Calculated properties

formula & case & functional & remark & F 1s binding energy (referenced to the vacuum level of the adsorbate-free surface, calibrated to one measured line) [eV] \\
\hline
hydroxylated (001) surface of monoclinic HfO2 with 7.6 bridging OH groups per nm² & F atom (bonded to Hf of the surface; F-surface Hf 1.99 Å) of reacted NF3 (split into NO (with O from the slab, on O) and 3 × F (on Hf)), surface coverage 0.95 nm⁻² & PBEsol ΔSCF on r2SCAN+rVV10 geometries & its lab check passed, but had no case like this; other products may be lower & 689.11 \\